Simulation summary

Mg7Bi [#225] / r2SCAN meta-GGA / shear modulus 20.7 GPa / Young's modulus 53.2 GPa / Poisson ratio 0.29 / density 3.36 g/cm³ / hydrostatic bulk modulus 41.6 GPa / universal anisotropy index 0.05